At the HSE06 on r²SCAN geometries level, an O atom (neighbours Ga at 1.86 Å (which has 3 O), Zn at 1.95 Å (4 O), In at 2.16 Å (5 O); 2.8 Å from the defect) at an O vacancy holding two H (charge 0; as two H on metals; the missing O was bonded to 2 In, 1 Ga and 1 Zn; nearest metals Zn at 2.0 Å, Ga at 2.4 Å, In at 2.5 Å, In at 2.5 Å and Ga at 3.3 Å) in InGaZnO4 (amorphous, low density, 4.75 g/cm³) (remark: such values missed their lab check; a learned potential made the glass; the sign means little, as η is near 1) shows a ¹⁷O quadrupole coupling C_Q (eQV_zz/h) of 2.61 MHz and a quadrupole asymmetry parameter η of 0.98.